We ran rev-vdW-DF2 on Ru(CH3C(CH)C(CH2)CH3)(CO)3 on the mixed Al/Ru termination of RuAl(110) and found that its shortest bond from adsorbate Ru to surface Al is 2.62 Å, its shortest bond from adsorbate Ru to surface Ru is 2.73 Å, its shortest bond from adsorbate C to surface Ru is 2.07 Å, its shortest bond from adsorbate C to surface Al is 2.38 Å, its shortest bond from adsorbate O to surface Ru is 2.24 Å and its longest Ru-C bond length within the adsorbate is 2.07 Å.